Calculated properties

With r²SCAN, we obtain for the (110) surface of Ba2Al (C2/m) (8.8 Å film) (remark: doubtful: a label or description may not fit the structure that was computed) a WF of 2.2 eV. Calculations on the (010) surface plane of BiSc5Te4 (Immm) (11.7 Å film) with PBEsol yield a WF of 3.7 eV. Calculations on the (001) surface plane of Ag8Pt (I4/mmm) (6.0 Å film) with HSE06 yield a WF of 4.3 eV. With EV93, we obtain for a (001) film of Ni3La2Si2 (about 12 Å thick (on the ordered crystal's own axes), with Pt for the outermost Ni) a WF of 3.6 eV.